* anion-doped polar o-HfO2 with 3.12% of the anion sites occupied by N and 1.56% of the O sites vacant as charge compensation, (111) film at +2% biaxial strain, Hf32O61N2 cell: r2SCAN (remark: not checked against measurements) lattice constant a 5.302 Å, lattice constant b 5.075 Å, lattice constant c 5.104 Å
* gaseous WCl5(OiPr), name: pentachloro(isopropoxo)tungsten: ωB97X-D3(BJ) largest Cl-W-O angle 172 degrees
* bare Mo(110) surface, reacted GeH4 (split into GeH (on Mo) and 3 × H (on Mo)), coverage 0.89 per nm²: r2SCAN on r2SCAN+rVV10 geometries (remark: other products may be lower) work function with the adsorbate 4.63 eV
* pseudomorphic Fe on TiN(111) with a full monolayer of O on the next N sites: PBEsol (remark: the same calculation in r2SCAN+rVV10 missed its lab check on wetting; an idealized termination) energy per atom to add monolayer 1 from the unstrained bulk metal (negative if it wets) 2.04 eV, energy per atom to add monolayer 2 from the unstrained bulk metal 0.01 eV, energy per atom to add monolayer 3 from the unstrained bulk metal 0.85 eV, change in surface energy from the first monolayer, against the bulk metal 4.22 J/m², binding energy per atom of the first monolayer against free atoms (positive if bound) 3.62 eV
* Te(NH2)⁻ + NH2 channel of dissociative attachment to Te(NH2)2 in the gas phase: PBE0-D3(BJ)//ωB97X-D3(BJ) (remark: not checked against measurements) thermochemical threshold energy at 0 K 0.74 eV
* monoclinic HfO2 [P2_1/c, #14], F_{O}-F_{i} pair, charge +1, spin 1/2, on the O site with 3 Hf at a mean 2.08 Å, about C1 symmetry, nucleus: F with 1 O at 2.13 Å, 3 Hf at 2.22 to 2.47 Å and 1 F at 2.29 Å, part of the defect, 2.13 Å from the atom with the most spin: r2SCAN on HSE06 geometries (remark: a lower, rearranged state exists) net spin on the atom (in its Voronoi cell) 0.081 electrons
* reaction TiBr4* + SiI3* → TiBr3* + SiBrI3* on Si-terminated TiSi(210) (axes b < c < a): rev-vdW-DF2 (remark: this method missed its lab check; an adsorbate has partly split; close to its periodic image, so may depend on the cell's size; a lower path, on which other bonds change too, may exist; a much lower path may exist; no saddle was found on the path) energy of the proposed path's top above the separately adsorbed reactants 1.71 eV
* interstitial F in amorphous In-Ga-Zn oxide (In:Ga:Zn = 4:1:1), mean over sites, Fermi level at the conduction band minimum, against ½F2: r2SCAN (remark: a learned potential made the glass; not checked against measurements) formation energy (charge -1) -3.00 eV
* a-In2O3, O atom (of those within 4 Å) whose 1s level changes most at an O vacancy holding two H (charge 0): r2SCAN ΔSCF (remark: not checked against measurements; a learned potential made the glass; some sites aren't minima in HSE06; some sites include a lasting rearrangement of the glass) core-level O 1s binding-energy shift (relative to its element's mean in the defect-free film, mean over 4 sites) -0.06 eV, core-level O 1s binding-energy shift (relative to its element's mean in the defect-free film, lowest of 4 sites) -0.33 eV, core-level O 1s binding-energy shift (relative to its element's mean in the defect-free film, highest of 4 sites) 0.25 eV, scatter (1σ) of the core-level O 1s binding-energy shift (over 4 sites) 0.25 eV
* gaseous PbMe4, name: tetramethyllead: ωB97M-V without VV10//ωB97X-D3(BJ) dipole moment 0.00 D
* pristine Ru(0001), reaction benzotriazole → C6H5N3* (with its ring open), 1.01 nm² cell, gas at 10 Pa: transition-state theory on r2SCAN+rVV10 (remark: this method missed its lab check on sticking probabilities) Arrhenius activation energy of the reaction from the adsorbed state (250 °C) 0.18 eV, log10 of the prefactor of the reaction from the adsorbed state in s⁻¹ (250 °C) 13.4, log10 of the rate constant of the reaction from the adsorbed state in s⁻¹ (250 °C) 11.6, log10 of the reverse rate constant in s⁻¹ (250 °C) -2.9, log10 of the reaction probability per collision (250 °C) 0.0
* wurtzite ZnO [P63mc], N on O's site next to a vacancy of O, charge +2, spin 1/2, about Cs symmetry, nucleus: O with 4 Zn at 1.89 to 2.01 Å, 3.24 Å from the atom with the most spin, mean of 2 alike: r2SCAN on HSE06 geometries (remark: in a test radical the isotropic part was over 25% off the all-electron value) isotropic ¹⁷O hyperfine coupling a -1.36 MHz, axial ¹⁷O hyperfine coupling b (A∥ = a + 2b) -3.17 MHz
* Mn substituting for Ru at the coincidence interface of RuAl(110) with Ti-terminated TiN(111), one solute atom per 1.64 nm², matched at 13:21 surface cells, rotated by 11.3°, TiN strained by 1.7% and -1.2%: PBEsol (remark: not checked against measurements; an idealized interface, with no sites tried inside the TiN) segregation energy from a substitutional site in bulk RuAl (negative if bound) (most stable site) 0.04 eV
* B4C [Cm, #8], As_{i} center: r2SCAN (remark: the guest may have taken a host atom's site) Bader charge of the As atom (defect charge +3) -0.19 e, Bader charge of the As atom (defect charge +2) -0.53 e, Bader charge of the As atom (defect charge +1) -0.66 e
* Ni(dmap)2 adsorbed on Ni-terminated δ-Ni2Si(100) (axes b < a < c) precovered with 5.1 I per nm², 1.57 nm² cell, dmap: 1-dimethylamino-2-propoxide: rev-vdW-DF2 (remark: a rough estimate, and no saddle) energy to press the molecule through the layer, relative to the gas 0.82 eV
* otherwise H-covered AlN(0001), reaction GaCH3(g) + NH2* → NH(GaH(CH3))* (insertion in a surface bond) at a surface Al atom, H on three top atoms in four, a neighbouring Al bears H, 1.00 nm² cell: transition-state theory on HSE06-D3(BJ)//r2SCAN+rVV10 (remark: not checked against measurements; a higher saddle may lie on the way; an electron probably moves on adsorption; the surface has already gained unpaired spins; the surface rearranged as it relaxed) log10 of the rate constant of crossing the barrier in s⁻¹ (from the adsorbed state, 1100 °C) 9.5, log10 of the rate constant of crossing the barrier in s⁻¹ (from the adsorbed state, 1350 °C) 10.1, log10 of the rate constant of crossing the barrier in s⁻¹ (from the adsorbed state, 1600 °C) 10.5
* CdTe [F-43m, #216], screw-oriented perfect dislocation, Burgers vector 1/2⟨110⟩, line along ⟨110⟩, core structure: shuffle set, in the middle of a six-membered ring, dipole array with cores 23 Å apart: HSE06 on r2SCAN geometries (remark: this method missed its lab check) highest filled level above the bulk valence band (with a bulk gap of 1.52 eV) 0.12 eV, lowest empty level above the bulk valence band (with a bulk gap of 1.52 eV) 1.41 eV
* amorphous In-Ga-Zn oxide (In:Ga:Zn = 3:1:2), Zn atom (bonded to 4 O; 3.43 Å from the defect) at an O vacancy (charge +2; the missing O was bonded to 1 In and 3 Zn; nearest metals Zn at 2.2 Å, In at 2.3 Å, Zn at 2.5 Å, Zn at 2.5 Å and Zn at 3.4 Å): LAK on r2SCAN geometries (remark: such values missed their lab check; a learned potential made the glass) quadrupole coupling C_Q of ⁶⁷Zn 26.2 MHz
* amorphous multicomponent oxide with In, Ga and Zn cations in a mole ratio of 10:1:1, O atom (neighbours In at 2.09 Å (which has 5 O), In at 2.10 Å (5 O), In at 2.21 Å (6 O); 2.7 Å from the defect) at an O vacancy holding one H (charge +1; as H on metal; the missing O was bonded to 3 In and 1 Zn; nearest metals In at 2.1 Å, In at 2.2 Å, Zn at 2.4 Å, In at 2.8 Å and In at 3.4 Å): HSE06 on r2SCAN geometries (remark: such values missed their lab check; a learned potential made the glass) quadrupole coupling C_Q of ¹⁷O 1.70 MHz, field-gradient asymmetry η 0.33
* gaseous TiCl3(OSiMe3): PBE0-D3(BJ) Ti-Cl distance (centre to ligand) 2.190 Å, Ti-O distance (centre to ligand) 1.724 Å, intrinsic atomic orbital charge on the central Ti 1.28 e, Bader charge on the central Ti 2.15 e
* gaseous SnCl3(OAc), name: (acetato)trichlorotin: binary-encounter-Bethe (BEB) theory on Hartree-Fock orbitals with an ωB97M-V threshold (remark: not checked against measurements) peak total electron-impact ionization cross section 18.2 Å², electron energy at the peak of the ionization cross section 78 eV
* Si [Fd-3m, #227], ordered alloy with Sn substituting for 1 of 16 Si atoms, neutral Si15Sn cell of symmetry F-43m, in tension along [111], other stresses relaxed: PBEsol true tensile stress (at 1% tensile strain) 1.63 GPa, true tensile stress (at 2.5% tensile strain) 4.00 GPa, true tensile stress (at 5% tensile strain) 7.74 GPa, true tensile stress (at 7.5% tensile strain) 11.1 GPa, true tensile stress (at 10% tensile strain) 14.0 GPa, true tensile stress (at 12.5% tensile strain) 16.3 GPa
* gaseous Sr(O2CH), name: (formato)strontium: binary-encounter-Bethe (BEB) theory on Hartree-Fock orbitals with an ωB97M-V threshold (remark: not checked against measurements) electron-impact ionization rate coefficient (Maxwellian electrons, kT = 2 eV) 4.8e-15 m³/s, electron-impact ionization rate coefficient (Maxwellian electrons, kT = 3 eV) 1.5e-14 m³/s, electron-impact ionization rate coefficient (Maxwellian electrons, kT = 5 eV) 4.1e-14 m³/s, electron-impact ionization rate coefficient (Maxwellian electrons, kT = 10 eV) 1.1e-13 m³/s
* gas-phase dissociative electron attachment e⁻ + HNEt2 → CH3CH2NHCH2 + CH3⁻, parent molecule: diethylamine: ωB97M-V//ωB97X-D3(BJ) (remark: not checked against measurements) thermochemical threshold energy at 0 K 3.40 eV
* titanium-doped ZrO2, monoclinic P21/c polymorph, 6.25% cation-site doping, clamped to the polar phase's (001) plane at +2% biaxial strain, in its own lowest orientation, one quasi-random Zr30Ti2O64 cell: r2SCAN+rVV10 mean Born effective charge of Ti 5.19 e, mean Born effective charge of Zr 5.32 e, mean Born effective charge of O -2.66 e
* amorphous multicomponent oxide with In, Ga and Zn cations in a mole ratio of 4:2:3, O atom (bonded to 3 In; 3.22 Å from the defect) at interstitial H (charge -1; as H on metal; nearest metals In at 1.9 Å, In at 1.9 Å, Zn at 3.5 Å, Zn at 3.5 Å and In at 3.6 Å): r2SCAN (remark: such values missed their lab check; a learned potential made the glass; usually not the lowest form at this charge; includes a lasting rearrangement of the glass) quadrupole coupling C_Q of ¹⁷O 5.34 MHz, field-gradient asymmetry η 0.27
* NH3 adsorbed at the bare (10-10) face of β-Si3N4, coverage 0.76 per nm², intact: RPBE-D3//r2SCAN+rVV10 (remark: not checked against measurements) adsorption energy (negative if bound) -1.92 eV
* β-SiC, N_{C}-V_{C} pair, in the lowest form on its migration path: PBEsol (remark: a rival form or path lies close; not checked against measurements) lowest principal value of the elastic dipole (positive if it expands the crystal) (charge +1, Fermi level at the valence band top) -14.8 eV, middle principal value of the elastic dipole (positive if it expands the crystal) (charge +1, Fermi level at the valence band top) -12.6 eV, highest principal value of the elastic dipole (positive if it expands the crystal) (charge +1, Fermi level at the valence band top) 6.4 eV
* AlAs, Se_{As} center, charge +1, no free-carrier scattering, 1e20 defects/cm³: r2SCAN + T-matrix and Boltzmann transport (remark: this method missed its lab check on dopants that give free carriers; the change in the bonds probably reaches beyond the atoms calculated) lattice thermal conductivity at 300 K (with only the defect's mass change) 99.6 W/(m K)
* Hf0.5Zr0.5O2 in the polar orthorhombic Pca2_1 phase, (111) film at +3% biaxial strain, one quasi-random Hf16Zr16O64 cell, single domain, axis 1 the long one and 3 along the polarization as counted from fluorite: PBEsol (remark: not checked against measurements) piezoelectric constant e33 -1.80 C/m², piezoelectric constant e31 -3.43 C/m², piezoelectric constant e32 -2.29 C/m², piezoelectric constant e15 -0.56 C/m², piezoelectric constant e24 0.80 C/m²
* a-Ga2O3, O atom (bonded to 2 Ga; to 3 Ga without the defect; 3.13 Å from the defect) at an O vacancy (charge 0; the missing O was bonded to 3 Ga; nearest metals Ga at 1.6 Å, Ga at 1.6 Å, Ga at 1.9 Å, Ga at 3.4 Å and Ga at 3.5 Å): r2SCAN (remark: such values missed their lab check; a learned potential made the glass) quadrupole coupling C_Q of ¹⁷O -5.45 MHz, field-gradient asymmetry η 0.38
* Ir [Fm-3m, #225], sulfur on an iridium site at a coherent twin boundary (CTB) on (111): r2SCAN (remark: this method missed its lab check; a lower structure may be missing) change in the fault energy per 1% of sites (estimated for a dilute random solution) -10.1 mJ/m²